compound; symmetry; case; functional; remark; result
anticotunnite lithium oxide; -; point defect P_O, x_P = 25%; r2SCAN meta-GGA; -; calculated gap between filled and empty levels 0.000 eV
Na2Li2IrO4; C2/m, no. 12; -; r2SCAN meta-GGA; -; "calculated widest gap near the Fermi level 1.516 eV; calculated gap between filled and empty levels 0.051 eV"
Cd2ZnS3; Pmn21, no. 31; -; DD-r2SCANH; -; "calculated widest gap near the Fermi level 2.861 eV; calculated gap between filled and empty levels 2.861 eV"
CaSn3Se4; Pm-3m; -; DFT (PBEsol); -; bulk modulus 55 GPa
Pt3Ag4; R3, no. 146; point defect Pt_Ag (q = 0) (site 1 of 2), 28-atom host supercell, Ag-rich regime; r2SCAN+SOC; doubtful: it includes the strain energy of another functional's geometry; formation energy -0.1 eV
IrGe2; Fm-3m, no. 225; -; DFT (PBEsol); -; lowest optical phonon at the zone centre (negative if imaginary) 168.2 cm⁻¹
CsYSnCl6; P312, no. 149; point defect Se_Cl, x_Se = 5.56%; r2SCAN0; -; "calculated widest gap near the Fermi level 2.521 eV; calculated gap between filled and empty levels 2.132 eV; net spin moment of the cell 1 μB; largest spin moment on one atom 0.264 μB"
HfVS2Se2; -; neutral Hf vacancy in a sheet, 36-atom cell; HSE12; -; "net spin moment of the cell 4.012 μB; largest spin moment on one atom 1.115 μB"
Zr2ZnIn; I4/mmm; (100) surface, 6.5 Å film; r2SCAN+SOC; -; density of states within about 0.2 eV of the Fermi level 1.019 states/eV per atom
Ti3Ir4In; P4/mmm, no. 123; point defect v_Ti (q = 0) (site 3 of 3), 32 atoms per supercell, pure elements as reference; r2SCAN meta-GGA; -; formation energy 3.3 eV
Ba2Au3Zn4Ge; P-4m2; -; DFT (PBEsol); -; density of states within about 0.4 eV of the Fermi level 0.478 states/eV per atom
Ag2SiTe3; P21/c, no. 14; (010) surface plane, t_film = 10.9 Å; optB88-vdW; -; ionization potential 5.1 eV
Y4Ag2InGa; R-3m; (11-20) surface, 12.8 Å film; r2SCAN+D3(BJ)-ATM; -; surface energy 1.2 J/m2
SiBiTe3; R-3, no. 148; isolated sheet, 2 layers thick; rVV10; -; electron affinity 4.3 eV
Sn2Si4C3Ge3; P1, no. 1; point defect Si_Sn (q = 0) (next to 1 C), 24 atoms per supercell; MS0; -; density of states within about 0.4 eV of the Fermi level 0.128 states/eV per atom
CrAl; Pnma, no. 62; point defect v_Cr (q = 0) (next to 8 Al and 6 Cr), 32 atoms per supercell; DFT (PBEsol); doubtful: the moment doesn't fit the electron count, so bands are partly filled on this k-mesh; "net spin moment of the cell 5.449 μB; largest spin moment on one atom 1.861 μB"